According to LAK on r²SCAN geometries, a Ga atom (bonded to 4 O at 1.80 to 1.87 Å) in amorphous InGaZnO4 (cooled at 3 K/ps) (defect-free, quenched sample 5) (remark: such values missed their lab check; a learned potential made the glass) has a quadrupole coupling C_Q of ⁷¹Ga of 17.4 MHz.